Computed values

HSE06 hybrid DFT predicts that Sn-site Ga (Ga_Sn) in SnTl2MgS4 (space group I-42m) (1 in 4) has a theoretical largest gap near E_F of 1.298 eV and a theoretical E_gap (HOMO-LUMO) of 0.000 eV.
B1WC predicts that Mg3HgSe4 (space group Pmn21) has a theoretical largest gap near E_F of 2.477 eV and a theoretical E_gap (HOMO-LUMO) of 2.477 eV.
rVV10 gives Cu-site Pb (Pb_Cu) (site 2 of 2) in SnCu2Cl6 (space group R3) (1 in 8) (remark: doubtful: the moment doesn't fit the electron count, so bands are partly filled on this k-mesh) a theoretical largest gap near E_F of 2.159 eV and a theoretical E_gap (HOMO-LUMO) of 0.000 eV.
MS2 predicts that In-site Sn (Sn_In) (next to 3 As and 1 Sb) in Al8In2As5Sb5 (space group P1) (1 in 4) has a theoretical largest gap near E_F of 0.743 eV and a theoretical E_gap (HOMO-LUMO) of 0.000 eV.
HSE06 hybrid DFT predicts that the neutral O vacancy (V_O) (site 3 of 4) in NpBaP2O8 (space group C2/c) (48-atom cell) has a theoretical largest gap near E_F of 2.833 eV, a theoretical E_gap (HOMO-LUMO) of 2.833 eV, a total spin moment per cell of 12 μ_B and a maximum spin magnetic moment on a single atom of 3.039 μ_B.
AM05 gives MnLiCsTe2 (space group I-4m2) (remark: not the ground state) a theoretical largest gap near E_F of 0.714 eV and a theoretical E_gap (HOMO-LUMO) of 0.714 eV.
r2SCAN meta-GGA predicts that Al substituting for Zn (site 3 of 4) in Cd3Zn4SSe6 (space group Cm) (1 in 12) has a theoretical largest gap near E_F of 1.333 eV and a theoretical E_gap (HOMO-LUMO) of 0.000 eV.
rev-vdW-DF2 gives the neutral F interstitial (F_i) in scheelite-type barium tungsten oxide (space group I41/a) (24-atom cell) a theoretical largest gap near E_F of 3.236 eV and a theoretical E_gap (HOMO-LUMO) of 0.939 eV.